Simulation summary

When the recoil ejection of Hf from the surface of m-HfO2(001), bare and reconstructed, then with O replaced by 2 F at 2.8 per nm² (Hf given momentum along the outward surface normal, 4 Hf-O and 2 Hf-F bonds to the rest of the surface, Δz = 1.21 Å below the highest atom, 1.06 nm² cell, 0 K) is calculated with r2SCAN molecular dynamics (remark: not checked against measurements; may be off, as the trajectory didn't conserve energy well; it passes close to another atom; from the kinematics of one elastic head-on hit from behind, so not a sputtering threshold), the He ion energy required to give the threshold recoil in a head-on elastic collision is 197 eV, the Ne ion energy required to give the threshold recoil in a head-on elastic collision is 46.2 eV, the Ar ion energy required to give the threshold recoil in a head-on elastic collision is 28.2 eV, the Kr ion energy required to give the threshold recoil in a head-on elastic collision is 19.4 eV, the Xe ion energy required to give the threshold recoil in a head-on elastic collision is 17.3 eV and the threshold incident electron energy E_th for knock-on ejection is 779 keV.
We ran r2SCAN molecular dynamics on the recoil ejection of Si from the surface of clean Si(100)-p(2×2) buckled-dimer surface after addition of 10.2 Cl atoms per nm² (kick along the outward normal to the Si atom and not to its ligands, which has 1 Si-Si and 3 Si-Cl bonds to the surface or its ligands and lies 1.03 Å below the highest atom, 1.18 nm² cell at 0 K) (remark: this method missed its lab check on differences between elements' cohesive energies; it passes close to another atom; from the kinematics of one elastic head-on hit from behind, so not a sputtering threshold) and found that its He ion energy required to give the threshold recoil in a head-on elastic collision is 9.69 eV, its Ne ion energy required to give the threshold recoil in a head-on elastic collision is 4.35 eV, its Ar ion energy required to give the threshold recoil in a head-on elastic collision is 4.36 eV, its Kr ion energy required to give the threshold recoil in a head-on elastic collision is 5.63 eV, its Xe ion energy required to give the threshold recoil in a head-on elastic collision is 7.29 eV and its threshold incident electron energy E_th for knock-on ejection is 51.6 keV.